Q: What does PET-OMat-S (machine-learned potential) give for Au3K2CsSb2 (space group R-3m, No. 166)?
A: The lowest optical phonon at the zone centre (negative if imaginary) is 26.55 cm⁻¹.

Q: What does DFT-r2SCAN give for Ru2BiO6 (space group P-31m) (+3% biaxial strain in the (0001) plane, other dimensions held)?
A: The reflectance at 589 nm is 19.77 %, the refractive index at 589 nm is 2.470, the extinction coefficient at 589 nm is 0.522, the refractive index at 193 nm is 1.846 and the extinction coefficient at 193 nm is 1.531.

Task: estimate the DFT-r2SCAN result for Ag6TaSb (space group P4/mmm, No. 123).
Answer: volume 18.4 Å³/atom

Q: What does DFT-PBEsol give for Cd4SnSe2Te3 (space group R3m, No. 160) (lattice parameters set to SnGe4Se2Te3 values) (remark: doubtful)?
A: The density of states within about 0.2 eV of the Fermi level is 0.142 states/eV per atom.

Q: What does revTPSS give for PbRhTiLi (space group F-43m, No. 216)?
A: The volume is 15.8 Å³/atom.

Q: What does DFT-r2SCAN give for Zr2TaC (space group Cmmm, No. 65) (remark: without LO-TO splitting)?
A: The top optical phonon is 685 cm-1.

Q: What does DFT-PBEsol give for Ga2PdCo2IrMn2 (space group P-4m2, No. 115) (+2.4% equibiaxial strain in (001))?
A: The net moment is 1.13 μB/atom.

Q: What does DFT-PBEsol give for Zn5Hg2Te7 (space group I-4m2, No. 119)?
A: The mean electron mass is 0.04 m_e.

Task: estimate the DFT-PBEsol result for CrGa3 (space group I4/mmm) (remark: not the ground state).
Answer: elastic constant C13 65.86 GPa, elastic constant C33 184.3 GPa, elastic constant C44 50.08 GPa, largest spin moment on one atom 2.244 μB, Poisson's ratio (Hill average) 0.279 and longitudinal speed of sound in a polycrystal 4.928 km/s

Q: What does DFT-r2SCAN give for Bi5GaHg2 (space group Cm, No. 8) (remark: doubtful: it relaxed to a cell whose proportions differ from the given one's by over 8%)?
A: The energy of formation is 0.14 eV/atom.

Task: estimate the TM result for BiAgS (space group P1, No. 1) (remark: doubtful: it includes the strain energy of another functional's geometry).
Answer: energy of formation -0.02 eV/atom

Task: estimate the PET-OMat-S (machine-learned potential) result for Ni2PtRu7 (space group P3m1, No. 156).
Answer: energy of formation 0.07 eV/atom

Task: estimate the DFT-r2SCAN result for NiKO6I (space group P312, No. 149) (under uniaxial strain of +2.4% in the [0001] direction) (remark: doubtful: two programs disagree under PBEsol).
Answer: reflectance at 589 nm 30.38 %, extinction coefficient at 589 nm 0.998 and refractive index at 193 nm 1.222

Task: estimate the DFT-PBEsol result for SnPbCu2La2 (space group P-6m2, No. 187) (+0.8% equibiaxial strain in (0001)).
Answer: volume 24.6 Å³/atom

Q: What does rev-vdW-DF2 give for ScICl (space group P1, No. 1) (ordered variant in P1)?
A: The energy of formation is -1.75 eV/atom.

Q: What does PET-OMat-S (machine-learned potential) give for Ni2PdPtCr2 (space group P4/mmm, No. 123) (remark: not the ground state)?
A: The volume is 12.6 Å³/atom.